DFT results

crystal	space group	system	theory	remark	result
TiMo2S8	P-3m1	-	GFN1-xTB (tight binding)	-	elastic constant C33 24.73 GPa; elastic constant C44 25.27 GPa; Poisson's ratio (Hill average) 0.254
Ir5GaAl4	P4/mmm	on the lattice of Co5GaAl4	GGA-PBEsol	-	elastic constant C33 733.3 GPa; elastic constant C44 244.8 GPa; Poisson's ratio (Hill average) 0.324; longitudinal speed of sound in a polycrystal 6.864 km/s; transverse speed of sound in a polycrystal 3.502 km/s; elastic Debye temperature 520.8 K
La4Ni6Au2SiGe7	I-42m	-	GGA-PBEsol	-	elastic constant C33 192.2 GPa; elastic constant C44 70.79 GPa; Poisson's ratio (Hill average) 0.299; longitudinal speed of sound in a polycrystal 4.785 km/s; transverse speed of sound in a polycrystal 2.561 km/s; elastic Debye temperature 328.9 K
ZnAl2Te4	P-42m	-	GGA-PBEsol	-	elastic constant C33 56.49 GPa; elastic constant C44 28.29 GPa; Poisson's ratio (Hill average) 0.260; longitudinal speed of sound in a polycrystal 3.658 km/s; transverse speed of sound in a polycrystal 2.083 km/s; elastic Debye temperature 222.4 K
KCuH3	I4/mmm	on the lattice of KAuH3	GGA-PBEsol	-	elastic constant C33 23.13 GPa; elastic constant C44 15.42 GPa; Poisson's ratio (Hill average) 0.068; longitudinal speed of sound in a polycrystal 2.764 km/s; transverse speed of sound in a polycrystal 1.882 km/s; elastic Debye temperature 257.0 K
CaAgZnSi2	I-4m2	-	HSE	-	elastic constant C33 154.6 GPa; elastic constant C44 57.58 GPa; Poisson's ratio (Hill average) 0.236; longitudinal speed of sound in a polycrystal 5.475 km/s; transverse speed of sound in a polycrystal 3.219 km/s; elastic Debye temperature 400.4 K
Hf2NiAl3	R-3m	-	r²SCAN	-	elastic constant C33 284.9 GPa; elastic constant C44 97.03 GPa; Poisson's ratio (Hill average) 0.214; longitudinal speed of sound in a polycrystal 5.667 km/s; transverse speed of sound in a polycrystal 3.420 km/s; elastic Debye temperature 445.9 K
Mo4W5	P-3m1	on the lattice of Ta4W5	r²SCAN	-	elastic constant C33 373.0 GPa; elastic constant C44 132.0 GPa; Poisson's ratio (Hill average) 0.284; longitudinal speed of sound in a polycrystal 5.222 km/s; transverse speed of sound in a polycrystal 2.868 km/s; elastic Debye temperature 372.6 K
Rb2Sn2AsBi	P3m1	-	r²SCAN	-	elastic constant C33 36.92 GPa; elastic constant C44 15.24 GPa; Poisson's ratio (Hill average) 0.251; longitudinal speed of sound in a polycrystal 2.896 km/s; transverse speed of sound in a polycrystal 1.669 km/s; elastic Debye temperature 164.9 K
BaLa5S8	I-4	-	r²SCAN	-	elastic constant C33 125.8 GPa; elastic constant C44 31.97 GPa; Poisson's ratio (Hill average) 0.299; longitudinal speed of sound in a polycrystal 4.684 km/s; transverse speed of sound in a polycrystal 2.510 km/s; elastic Debye temperature 286.1 K
MgHf3Pt2	P4/mmm	-	GGA-PBEsol	-	elastic constant C33 163.9 GPa; elastic constant C44 49.92 GPa; Poisson's ratio (Hill average) 0.360; longitudinal speed of sound in a polycrystal 3.716 km/s; transverse speed of sound in a polycrystal 1.738 km/s; elastic Debye temperature 220.7 K
bct elemental tin	I4/mmm	-	r²SCAN	doubtful	elastic constant C33 76.32 GPa
RbN3 (rubidium azide)	R-3m	-	GGA-PBEsol	-	elastic constant C33 39.03 GPa; elastic constant C44 2.51 GPa; Poisson's ratio (Hill average) 0.386; longitudinal speed of sound in a polycrystal 3.032 km/s; transverse speed of sound in a polycrystal 1.304 km/s; elastic Debye temperature 154.1 K
Ta4SnC2As	P-6m2	-	r²SCAN	-	elastic constant C33 315.0 GPa; elastic constant C44 131.2 GPa; Poisson's ratio (Hill average) 0.290; longitudinal speed of sound in a polycrystal 5.056 km/s; transverse speed of sound in a polycrystal 2.748 km/s; elastic Debye temperature 370.3 K
Ca3YPt4	I4/mmm	-	HSE	-	elastic constant C33 111.9 GPa; elastic constant C44 34.87 GPa; Poisson's ratio (Hill average) 0.312; longitudinal speed of sound in a polycrystal 3.561 km/s; transverse speed of sound in a polycrystal 1.860 km/s; elastic Debye temperature 223.8 K
Ga2TeSe	P63mc	-	LDA	-	elastic constant C33 36.96 GPa; elastic constant C44 9.92 GPa; Poisson's ratio (Hill average) 0.250; hole mass (harmonic mean over directions) 0.234 m_e